First-principles data

Formula; Space group; Method; Shear modulus [GPa]; Young's modulus of elasticity [GPa]
Y3GeC; Pnma; DFT (PBEsol); 37; 98
3R-niobium(IV) sulfide; -; r²SCAN+rVV10; 31; 78
Hf2CoBi; P4/nmm; DFT (r2SCAN); 24; 60
BaSrGeO₄; #19; DFT (r2SCAN); 44; 111
HfGeSe; #129; r²SCAN+rVV10; 81; 199
Mn₃Ge₂; #166; DFT (r2SCAN); 70; 159
NaMgSb; F-43m; r²SCAN+rVV10; 24; 58
Ba3CrO5; I4/mcm; r²SCAN+U; 38; 99
MoNiP₈; #163; DFT (r2SCAN); 114; 271
Ca₂Sn₃O₈; #12; DFT (r2SCAN); 51; 135
Zr₁₄NbAg₂Hg₂Sn; #84; r²SCAN+rVV10; 61; 155
TiWO₄; #14; DFT (r2SCAN); 113; 296
NaTi₅O₄; #194; r²SCAN+rVV10; 86; 220
BaIrGa3; Imma; DFT (r2SCAN); 41; 106
Co₂NiGe₇; #139; DFT (r2SCAN); 54; 142
CuMg₃AlTe₅; #21; r²SCAN+rVV10; 17; 45
NaAuSc6I12; R-3; r²SCAN+rVV10; 17; 40
Ga9Al7O24; Pm; DFT (r2SCAN); 93; 241
KBe₄P₃; #166; DFT (r2SCAN); 53; 127
Lu₁₅NiScTi₇O₄₀; #1; DFT (r2SCAN); 54; 143
KY₄Th₃As₆Te₂; #194; DFT (r2SCAN); 38; 97
dizirconium carbide; #164; r²SCAN+rVV10; 53; 139
Li6Mg6In6Te17Se; P1; DFT (r2SCAN); 12; 32
NiPt6Ga2; C2/m; DFT (r2SCAN); 48; 133
GaMoO₃; #15; r²SCAN+U; 42; 116
Na₁₁Zr₂₄N₃₆; #47; DFT (r2SCAN); 118; 290
Lu3C; P-3m1; DFT (LDA); 32; 84
NaAgZnGeO₄; #82; DFT (r2SCAN); 25; 68
potassium metatitanate; #63; DFT (r2SCAN); 28; 73
Cu₉O₄; #166; DFT (r2SCAN); 10; 29
Mg₃Te₂Se; #9; r²SCAN+rVV10; 14; 39
Ni₄Al₃Ge; #229; DFT (LDA); 71; 190